ordered W0.5Mo0.5S2, two-dimensional crystal by HSEsol => theoretical maximum gap around the Fermi energy 2.279 eV, theoretical energy gap between occupied and unoccupied states 2.279 eV
C1 Co1 Mg1 Ni2 (No. 123) by r²SCAN => cell parameter a 3.807 Å, c lattice constant 3.682 Å
ordered Zr2CTe0.5Se0.5 (No. 187), titanium at the zirconium position (site 1 of 2), 1 of 16 replaced by HSE06 => DOS near EF (about ±0.4 eV) 0.201 states/eV per atom
ordered UO2Br0.25Cl0.75, two-dimensional crystal by optB86b-vdW+U+SOC (remark: doubtful) => ionisation energy 7.57 eV
Al1 Mn2 O6, (10-10) surface slab, about 8 Å thick, orientation given in the ordered crystal's axes, with chromium in place of the outermost manganese by HSE06 (remark: doubtful) => theoretical energy band gap 2.32 eV
Cu5 Mo1(110) surface (No. 123), d_slab = 7.2 Å by HSE06 (remark: doubtful: it includes the strain energy of another functional's geometry) => surface energy σ 1.67 J m⁻²
InAl7P3As5 (Cm), neutral As vacancy (site 3 of 5), 48-atom cell, from the pure elements by r²SCAN+D3(BJ) (remark: doubtful: it includes the strain energy of another functional's geometry) => formation enthalpy 4.78 eV
Ag3 Al3 Cu1(110) surface (No. 107), d_slab = 10.5 Å by vdW-DF-cx => DOS near EF (about ±0.2 eV) 0.274 states/eV per atom
Ta2VMn2Co (Cmcm) by GAM => atomic volume 13.4 Å³/atom
Ni6 Pd1 (No. 166) by r²SCAN => DOS near EF (about ±0.2 eV) 1.246 states/eV per atom, spin polarization near EF -75.46 %, Hill-averaged shear modulus GH 94.80 GPa, Young's modulus (Voigt–Reuss–Hill average) 247.0 GPa, C11 358.1 GPa, C12 147.9 GPa
Be2 Se5 Zn3(11-20) surface (No. 160), d_slab = 3.8 Å by HSE06 => theoretical energy band gap 3.89 eV
Cl5 Cs2 Tl1(100) surface (No. 107), d_slab = 15.4 Å by r²SCAN => theoretical smallest valence-to-conduction band gap at the same k-point 2.691 eV